Q: What does r²SCAN+rVV10 give for the reaction Si-H + H2S → Si-SH + H2 of one molecule with one Si-H bond in hydrogenated a-Si containing 10 atomic percent hydrogen (represented by H₁₂Si₁₀₈) (at one 1.49 Å bond picked for a low transition state, with the attacked Si bonded to 1 H and 3 Si, and the leaving H to 1 Si, with the molecule beside it, before it reacts) (remark: a learned potential made the glass)?
A: The Si(attacked)–H(leaving) distance is 1.49 Å, the interatomic distance from the attacked Si center to the S of the reacting molecule is 4.00 Å, the S(molecule)–H(transferred) distance is 1.34 Å and the H(leaving)–H(transferred) distance is 2.17 Å.